{"formula": "Ge(100)-(2×1), with one F on each dimer atom", "case": "etch step (*Ge)2GeF2 + HCl(g) → (*Ge)GeClF2 + *GeH (HCl breaking the Ge-Ge back bond; once the site has reacted with 1 F2), 1.28 nm² cell", "xc": "HSE06-D3(BJ)//r2SCAN+rVV10", "remark": "its k-points omit Γ, so the gap may be too wide", "calculated electronic gap of the starting thin slab model, counting surface states [eV]": 1.75, "highest occupied level of the slab relative to the vacuum level before reaction [eV]": -7.62, "E_LUMO (slab, before reaction, vs. vacuum) [eV]": -5.87, "calculated HOMO–LUMO gap of the thin slab at the transition state, including surface states [eV]": 1.54, "calculated energy gap E_g of the thin slab with its surface states after reaction, before product desorption [eV]": 1.80}
{"formula": "F/H-terminated AlN(10-10) (one F per surface Al, one H per surface N)", "case": "etch step *Al + *NH + HF(g) + H2O(g) → *Al-F + *NH-H + H2O(g) (HF splitting its H-F bond over Al and NH, with H2O as the proton's relay), 0.93 nm² slab model", "xc": "HSE06-D3(BJ)//r2SCAN+rVV10", "remark": "the product has a lower form", "calculated HOMO–LUMO gap of the thin slab after the step (including surface states, any gaseous product removed) [eV]": 6.04, "E_HOMO of the reacted slab (E_vac = 0, any gas product removed) [eV]": -9.42, "lowest unoccupied energy level of the slab relative to vacuum after the reaction step and removal of any gaseous product [eV]": -3.38}
{"formula": "clean GaP(001)-2×4 with mixed dimers", "case": "reaction AsH2C(CH3)3(g) → AsHC(CH3)3* + H* (dissociative adsorption; AsHC(CH3)3 goes to the Ga atom and H to the P atom) at the two atoms of one dimer (bare Ga and bare P), 2.36 nm² cell", "xc": "HSE06-D3(BJ)//r2SCAN+rVV10", "remark": "its k-points omit Γ, so the gap may be too wide", "calculated E_gap (thin slab, incl. surface states, before reaction) [eV]": 1.94, "highest occupied level of the slab relative to the vacuum level before the reaction [eV]": -5.05, "pre-reaction slab LUMO (vs. vacuum) [eV]": -3.12, "calculated HOMO–LUMO gap of the thin slab at the TS (including surface states) [eV]": 1.88, "calculated band gap E_g of the thin slab with its surface states in the product-adsorbed configuration [eV]": 1.92}
{"formula": "β-Si3N4(0001) surface with 6.0 NH2/nm² and 6.0 NH/nm²", "case": "reaction N-H* + As(NMe2)3 → N-As(NMe2)2* + HNMe2 (first ligand exchange), lateral cell size 1.50 nm²", "xc": "HSE06-D3(BJ)//r2SCAN+rVV10", "calculated E_gap (thin slab, incl. surface states, before reaction) [eV]": 4.14, "highest occupied level of the slab relative to the vacuum level before the reaction [eV]": -4.87, "pre-reaction slab LUMO (vs. vacuum) [eV]": -0.73, "calculated HOMO–LUMO gap of the thin slab at the TS (including surface states) [eV]": 3.76, "calculated HOMO–LUMO gap of the thin slab after reaction (including surface states, any gaseous by-product removed) [eV]": 4.17, "post-reaction HOMO level of the slab relative to E_vac (any gaseous by-product removed) [eV]": -5.03}
{"formula": "α-cristobalite SiO2(101) with 4.9 single silanols per nm²", "case": "reaction O-SiH3* + AcOH → O-SiH2(OAc)* + H2 (co-reactant's ligand exchange; following O-H* + SiH3(NiPr2) → O-SiH3* + HNiPr2; the grafted Si is bonded to one O of the surface), 1.63 nm² cell", "xc": "r2SCAN+rVV10", "calculated E_gap (thin slab, incl. surface states, before reaction) [eV]": 6.60, "calculated HOMO–LUMO gap of the thin slab at the TS (including surface states) [eV]": 4.41, "calculated HOMO–LUMO gap of the thin slab after reaction (including surface states, any gaseous by-product removed) [eV]": 5.71}
{"formula": "Cl-terminated Si0.5Ge0.5(100)-(2×1) with one Cl per dimer atom", "case": "etch step (*Ge)2(*GeCl)SiCl + Cl2(g) → (*Ge)2SiCl2 + *GeCl2 (Cl2 breaking the Si-Ge dimer bond), Si site with initial bond lengths Si-Cl 2.04 Å and Si-Ge 2.38, 2.39, 2.46 Å, breaking the 2.46 Å bond, 1.22 nm² cell", "xc": "r2SCAN+rVV10", "remark": "its k-points omit Γ, so the gap may be too wide; one random arrangement of the alloy", "calculated electronic gap of the starting thin slab model, counting surface states [eV]": 1.48, "calculated HOMO–LUMO gap of the thin slab after the step (including surface states, any gaseous product removed) [eV]": 1.48}
{"formula": "(0001) face of 4H-SiC with one hydrogen atom bonded to every surface silicon atom", "case": "etch step (*C)3Si• + CH3Cl(g) → (*C)3SiCl + CH3(g) (the dangling bond taking Cl from CH3Cl), 0.98 nm² slab model", "xc": "HSE06-D3(BJ)//r2SCAN+rVV10", "remark": "on the hexagonally stacked one of this polytype's two terraces", "calculated electronic gap of the starting thin slab model, counting surface states [eV]": 2.21, "highest occupied level of the slab relative to the vacuum level before reaction [eV]": -5.63, "E_LUMO (slab, before reaction, vs. vacuum) [eV]": -3.42, "calculated HOMO–LUMO gap of the thin slab at the transition state, including surface states [eV]": 1.68, "calculated HOMO–LUMO gap of the thin slab after the step (including surface states, any gaseous product removed) [eV]": 3.42, "E_HOMO of the reacted slab (E_vac = 0, any gas product removed) [eV]": -6.67}
{"formula": "β-Ga2O3(010) carrying OH groups at 5.8 per nm² terminal and 5.8 per nm² bridging", "case": "reaction O-H* + ZnEt2 → O-ZnEt* + C2H6 (first ligand exchange), lateral cell size 1.37 nm²", "xc": "HSE06-D3(BJ)//r2SCAN+rVV10", "calculated E_gap (thin slab, incl. surface states, before reaction) [eV]": 4.62, "highest occupied level of the slab relative to the vacuum level before the reaction [eV]": -7.79, "pre-reaction slab LUMO (vs. vacuum) [eV]": -3.17, "calculated HOMO–LUMO gap of the thin slab at the TS (including surface states) [eV]": 2.79, "calculated HOMO–LUMO gap of the thin slab after reaction (including surface states, any gaseous by-product removed) [eV]": 3.20, "post-reaction HOMO level of the slab relative to E_vac (any gaseous by-product removed) [eV]": -6.44}
{"formula": "amorphous Si2N2O with 1.7 NH2, 3.4 OH and 3.4 NH per nm²", "case": "etch step (*N)(*O)2Si(NH2) + HF(g) → (*O)2SiF(NH2) + *NH (HF breaking the Si-N back bond, with a neighbouring group of the surface as the proton's relay), at the Si that starts bonded to O at 1.63, O at 1.64, N at 1.71 and N at 1.72 Å, whose 1.72 Å bond breaks, 1.18 nm² cell", "xc": "HSE06-D3(BJ)//r2SCAN+rVV10", "remark": "its edge-sharing tetrahedra may be unusually reactive; one patch of a glass that a learned potential made; one site of one small amorphous model; the surface is metastable, as it has a lower form", "calculated energy gap E_g of the thin slab with its surface states after reaction, before product desorption [eV]": 5.09}
{"formula": "hydroxylated monoclinic HfO2 (-111) with terminal and bridging OH densities of 2.3 and 2.3 nm⁻² respectively", "case": "reaction O-H* + AlMeCl2 → O-AlCl2* + CH4 (first ligand exchange), lateral cell size 1.31 nm²", "xc": "HSE06-D3(BJ)//r2SCAN+rVV10", "calculated E_gap (thin slab, incl. surface states, before reaction) [eV]": 5.93, "highest occupied level of the slab relative to the vacuum level before the reaction [eV]": -7.75, "pre-reaction slab LUMO (vs. vacuum) [eV]": -1.82, "calculated HOMO–LUMO gap of the thin slab at the TS (including surface states) [eV]": 5.29, "calculated HOMO–LUMO gap of the thin slab after reaction (including surface states, any gaseous by-product removed) [eV]": 5.97, "post-reaction HOMO level of the slab relative to E_vac (any gaseous by-product removed) [eV]": -8.03}
{"formula": "bare monoclinic ZrO2(001)", "case": "etch step *OH + *OH → *O + H2O(g) (H2O forming from OH and a neighbouring OH; once the site has reacted with 2 HF), 1.07 nm² cell", "xc": "HSE06-D3(BJ)//r2SCAN+rVV10", "remark": "the surface is metastable, as it has a lower form", "calculated HOMO–LUMO gap of the thin slab at the transition state, including surface states [eV]": 5.06, "calculated HOMO–LUMO gap of the thin slab after the step (including surface states, any gaseous product removed) [eV]": 5.06, "E_HOMO of the reacted slab (E_vac = 0, any gas product removed) [eV]": -8.30, "lowest unoccupied energy level of the slab relative to vacuum after the reaction step and removal of any gaseous product [eV]": -3.24}
{"formula": "Si(100)-p(2×2), bare, with buckled dimers", "case": "reaction Sn(NMe2)4 → Sn(NMe2)3* + NMe2* (dissociative adsorption), lateral cell size 1.18 nm²", "xc": "HSE06-D3(BJ)//r2SCAN+rVV10", "remark": "its k-points omit Γ, so the gap may be too wide", "calculated E_gap (thin slab, incl. surface states, before reaction) [eV]": 0.80, "highest occupied level of the slab relative to the vacuum level before the reaction [eV]": -5.50, "pre-reaction slab LUMO (vs. vacuum) [eV]": -4.70, "calculated band gap E_g of the thin slab with its surface states in the product-adsorbed configuration [eV]": 0.99}
{"formula": "hydroxylated MgO(111), with 13.1 bridging OH per nm²", "case": "etch step *Mg + *OH + HF(g) → *Mg-F + H2O(g) (HF turning OH into H2O), 0.91 nm² cell", "xc": "HSE06-D3(BJ)//r2SCAN+rVV10", "remark": "the saddle may be that of another motion", "calculated HOMO–LUMO gap of the thin slab at the transition state, including surface states [eV]": 3.82}
{"formula": "pristine InP(110)", "case": "reaction Zn(C2H5)2(g) → ZnC2H5* + C2H5* (dissociative adsorption; ZnC2H5 goes to the P atom and C2H5 to the In atom) at two top atoms that face each other across a trough (bare In and bare P), lateral cell size 1.47 nm²", "xc": "HSE06-D3(BJ)//r2SCAN+rVV10", "remark": "its k-points omit Γ, so the gap may be too wide", "calculated E_gap (thin slab, incl. surface states, before reaction) [eV]": 2.37, "highest occupied level of the slab relative to the vacuum level before the reaction [eV]": -5.83, "pre-reaction slab LUMO (vs. vacuum) [eV]": -3.46, "calculated HOMO–LUMO gap of the thin slab at the TS (including surface states) [eV]": 2.38, "calculated band gap E_g of the thin slab with its surface states in the product-adsorbed configuration [eV]": 2.31}
{"formula": "hydroxylated α-Al2O3(0001), with 15.3 bridging OH per nm²", "case": "reaction O-H* + As(NMe2)3 → O-As(NMe2)2* + HNMe2 (first ligand exchange), 1.37 nm² cell", "xc": "HSE06-D3(BJ)//r2SCAN+rVV10", "calculated E_gap (thin slab, incl. surface states, before reaction) [eV]": 5.60, "highest occupied level of the slab relative to the vacuum level before the reaction [eV]": -6.36, "pre-reaction slab LUMO (vs. vacuum) [eV]": -0.76, "calculated HOMO–LUMO gap of the thin slab at the TS (including surface states) [eV]": 4.27, "calculated HOMO–LUMO gap of the thin slab after reaction (including surface states, any gaseous by-product removed) [eV]": 4.97, "post-reaction HOMO level of the slab relative to E_vac (any gaseous by-product removed) [eV]": -5.67}